Calculations on δ-Al3Ni2 (space group P-3m1) with r2SCAN yield a volume of 13.5 Å³/atom.
Calculations on TiS (space group P4/nmm) with r2SCAN yield a calculated band gap of 0.00 eV.